First-principles data

At the DFT (PBEsol) level, La-doped monoclinic Hf0.5Zr0.5O2 (P21/c) with La on 6.25% of cation sites and charge-compensating vacancies on 1.56% of O sites (lattice-matched to the polar phase's (001) plane under -2% biaxial strain, own minimum-energy orientation, cation disorder from a single Hf15Zr15La2O63 SQS) (remark: not checked against measurements) shows an energy relative to the polar o-phase (Pca2_1) film of -17.3 meV per formula unit.